formula  symmetry  case  method  remark  result
Ag2ZnSnS4  I-42m  +0.5% biaxial strain in the (001) plane  r2SCAN  -  lowest optical phonon at the zone centre (negative if imaginary) 44.63 cm⁻¹
Al2CdZn3P2N8  No. 1  -  r2SCAN+SOC  -  computed band gap 2.63 eV
GaLa2Te  No. 123  -  HSE06  without LO-TO splitting  highest zone-center phonon 158 cm-1
Cd2Mg2SSe3  No. 156  +2% isotropic strain within the (11-20) plane  HSE06  -  computed smallest direct gap 2.075 eV
Sn3Si4C3  Cm  -  SG4  -  density of states within about 0.4 eV of the Fermi level 0.183 states/eV per atom
ZnAu2  No. 36  -  r2SCAN  -  volume 16.9 Å³/atom
ZnCuMg6  No. 139  -  PET-OMat-S (machine-learned potential)  -  bulk modulus 41 GPa
Ta2VMo2  R-3m  -  HSE06  without LO-TO splitting  highest zone-center phonon 234 cm-1